DFT results

crystal	space group	case	functional	result
LaRuFeP2	I-4m2	(100) surface, 9.8 Å film	HSE06	calculated band gap Eg 0.00 eV
Hf8C4N	R-3m	Si at the C position (site 1 of 2), 1 in 8	r2SCAN+D3(BJ)-ATM	electronic density of states near the Fermi level (within about 0.4 eV) 0.354 states/eV per atom
(110)-oriented Mg4Sc5Al surface	P4/mmm	5.0 Å film	r2SCAN	electronic density of states near the Fermi level (within about 0.2 eV) 1.352 states/eV per atom
PVS4	C2/m	free-standing 2D crystal, 2 layers	HSE06+D3(BJ)	maximum atom-resolved spin moment 1.884 Bohr magnetons